1. TaWS₃Te, Sb_Te in a sheet, 1 in 6: mBEEF DOS within ~0.4 eV of EF 0.459 states/eV per atom